DFT results

Compound & Space group & System & Theory & Remark & Result \\
\hline
full-Heusler Co$_2$FeAl & - & biaxially strained by +1.6% in the (110) plane & DFT (PBEsol) & - & volume 11.4 Å³/atom \\
scandium indium telluride Sc$_5$InTe$_4$ & I4/m & at a pressure of 0.5 GPa & DFT (r2SCAN) & - & lattice constant a 9.310 Å; lattice constant c 5.869 Å; density 5.548 g/cm³; mean distance to the nearest neighbour 2.890 Å; mean distance from the In site to its 6 nearest neighbours 2.873 Å \\
C$_4$H$_{16}$B$_5$NO$_{11}$ & P1 & biaxially strained by -1.5% in the (001) plane & HSE12 & - & calculated smallest direct gap 7.751 eV \\
tin selenide Sn$_6$Se$_5$ & C2/m & - & MACE-MPA-0 (machine-learned potential) & - & lowest optical phonon at the zone centre (negative if imaginary) 27.61 cm⁻¹ \\
C$_{18}$H$_4$Cl$_4$Sb$_4$S$_4$ & P$\bar{1}$ & - & r2SCAN+D3(BJ) & doubtful: the cells may differ in a second way, such as a distortion that only some of them made, so their differences needn't come from the stated change & hole mass (harmonic mean over directions) 2.710 m_e \\
Ge$_3$SeTe$_2$ & Pmmn & uniaxial [100] strain of +2.4% & DFT (PBEsol) & - & volume 24.7 Å³/atom \\
intermetallic Zr$_2$VCo$_2$Cu & P2$_1$/m & - & r2SCAN+rVV10 & - & energy of formation -0.16 eV/atom \\
magnesium bismuth oxide MgBi$_2$O$_6$ & P4$_2$/mnm & uniaxial [110] strain of +3% & DFT (r2SCAN) & - & volume 13.1 Å³/atom \\